First-principles data

| Formula | Space group | Theory | V/N [Å³/atom] |
|---|---|---|---|
| VSrNaO4 | P2_1/c, no. 14 | r2SCAN | 14.3 |
| SnRu5Y2Si2 | P4/mbm, no. 127 | r2SCAN | 16.4 |
| MnCdK2Cl6 | Fm-3m, no. 225 | r²SCAN+U+rVV10 | 26.2 |
| Ti4Ce3SrO12 | Pm, no. 6 | r²SCAN+U | 12.3 |